First-principles data

With r²SCAN on r²SCAN+rVV10 geometries, we obtain for the 7-cation-layer free-standing (0001) slab of hexagonal wurtzite ZnO (P63mc) (2×2 periodicity with 2 × (OH⁻ on the positive-polarization face + H⁺ on the negative-polarization face), Ca_Zn doping of 1 per 36 Å² cell in the outermost cation layer at the negative-polarization face) (remark: not checked against measurements) a solution energy (taking up rock-salt CaO and giving off wurtzite ZnO) of 0.592 eV per Ca.